First-principles data

HSE06 hybrid DFT gives Pd2AuF11 (Ibam) a theoretical bandgap in the monolayer limit of 2.75 eV.
r2SCAN with HSE06 band edges gives Zr_Nd in α-neodymium metaborate an E_ZPL (hole capture, initial charge 0) of 4.71 eV, a Franck–Condon shift for hole capture at charge 0 of 1.05 eV, a mean phonon energy ħω for hole capture at q = 0 of 88 meV, a lower-bound Huang-Rhys factor for capture of a hole by the defect with charge 0 of 11.9, a classical energy barrier for hole capture by multiphonon emission at charge 0 of 3.20 eV and a PL band maximum ħω_max for radiative capture of a VBM hole in charge state 0 of 3.66 eV.
r2SCAN meta-GGA gives V_Zr^{0} in Ba8ZrTi7O24 (I4mm) (under zirconium-rich conditions) a defect formation energy of 14.6 eV.
HSE06 hybrid DFT gives the (11-2) surface of CaSnSiO5 (C2/c) (ending in O over O and O, from the bulk band edges) an ionization energy of 9.4 eV.
r2SCAN meta-GGA predicts that the (010) surface of CaTi5O11 (Pnma) (ending in O over O and Ti2O, from the bulk band edges) has a CBM depth below vacuum of 4.2 eV.
r2SCAN meta-GGA predicts that the (010) surface plane of Ca2AgSi3 (Fmmm) (top layer AgSi3, then 2 Ca) has a vacuum work function of 4.8 eV.
r2SCAN with HSE06 band edges predicts that F_O in Pr5Si2O8(SeO3)3F (P-1) (2i site at (0.35, 0.69, 0.32), under the growth conditions most favorable for the defect) (remark: further charges may be stable) has a defect formation energy E^f for a mid-gap Fermi level of 1.31 eV.
r2SCAN meta-GGA gives the (11-1) surface of Bi5Fe2O12 (C2/m) (ending in Bi over 3 O) a μ_loc (topmost Fe atoms) of 2.88 μB.